Calculated properties

Compound	Symmetry	Functional	Remark	Result
BiNbLi2O6	#148	DFT (PBE)	-	hole mass (harmonic mean over directions) 2.087 m_e; shear modulus (Hill average) 74.20 GPa; Young's modulus (Hill average) 184.2 GPa; elastic constant C11 217.2 GPa; elastic constant C12 53.09 GPa
SnGeBi4Te8	#12	DFT-LDA	doubtful: it includes the strain energy of another functional's geometry	formation energy -0.2 eV per atom